When BiUTe (P4/nmm, No. 129) is calculated with r2SCAN+rVV10, the average Bader charge of Bi is -0.47 e, the average Bader charge of U is 1.59 e and the average Bader charge of Te is -1.12 e.

We ran r2SCAN on Sc6Co5Ni (Cmmm, No. 65) and found that its average atomic basin volume of scandium from Bader analysis is 10.8 Å³, its average atomic basin volume of cobalt from Bader analysis is 20.3 Å³ and its average atomic basin volume of nickel from Bader analysis is 20.8 Å³.

When BaRhGe (P21/c) is calculated with r2SCAN, the main component V_zz of the EFG tensor at Ge is 14.4 ×10²¹ V/m², the asymmetry parameter of the electric field gradient at Ge is 0.85, the abs(C_Q) for Ge is 68.3 MHz and the max. NQR freq. (Ge) is 10.7 MHz.

We ran r2SCAN on CaIrAl4 (Pmma, No. 51) and found that its reflectance at a wavelength of 450 nm is 56 %, its reflectance at a wavelength of 550 nm is 57 %, its reflectance at a wavelength of 633 nm is 54 % and its reflectance at a wavelength of 650 nm is 53 %.